Computed values

Crystal, Case, Method, Remark, Result
the reaction CHCHCCHCCH* → CHCCHCCH* + CH* on Ir(100), -, harmonic transition-state theory on optB88-vdW//rev-vdW-DF2, the same calculation in rev-vdW-DF2 missed its lab check on barriers, log10 k_fwd (s⁻¹) at 200 °C 1.5; log10 k_fwd (s⁻¹) at 300 °C 3.6; log10 k_fwd (s⁻¹) at 400 °C 5.0; log10 of the reverse reaction rate per site in s⁻¹ at unit coverages and 300 °C 2.4
reaction Rh(C2H4)2(acac)* + O* → Rh(CH3C(O)CHC(CH2)O)(C2H4)2* + OH* on Rh(211) precovered with 7.9 O per nm², "1.78 nm² cell, acac: acetylacetonate", harmonic transition-state theory on rev-vdW-DF2, "this method missed its lab check on clean surfaces' barriers; the surface itself rearranges; the layer rearranges into a higher form than its reference, and a lower one may exist; the barrier may be too high, as the path starts above the reactants' lowest state; may be too fast, as any rise to the separated fragments isn't counted", "log10(kf/s⁻¹) at 200 °C, per site at unit coverages -1.6; log10(kf/s⁻¹) at 300 °C, per site at unit coverages 0.7; log10(kf/s⁻¹) at 400 °C, per site at unit coverages 2.3"
the reaction Ru(EtCp)(dmpd)* → Ru(cyclo[C(CH2CH3)CCHCHCH])(dmpd)* + H* on Ru(10-15) precovered with 5.9 NH per nm², "1.69 nm² cell, dmpd: 2,4-dimethylpentadienyl", harmonic transition-state theory on RPBE//rev-vdW-DF2, "the layer rearranges into a higher form than its reference, and a lower one may exist; the search may have missed a lower arrangement of the layer; may be too fast, as any rise to the separated fragments isn't counted; the reactant is unbound in this method, so this means little", log10 k_fwd (s⁻¹) at 200 °C -4.6; log10 k_fwd (s⁻¹) at 300 °C -1.6; log10 k_fwd (s⁻¹) at 400 °C 0.5
elementary step (CH3)2NNH2* → N(CH3)2* + NH2* over Mo(110) in the presence of 2.7 preadsorbed CH2CHCH2 species per nm², A = 1.12 nm², harmonic transition-state theory on RPBE//rev-vdW-DF2, "the layer rearranges into a higher form than its reference, and a lower one may exist; may be too fast, as any rise to the separated fragments isn't counted", log10 k_fwd (s⁻¹) at 200 °C 6.4; log10 k_fwd (s⁻¹) at 300 °C 7.5; log10 k_fwd (s⁻¹) at 400 °C 8.3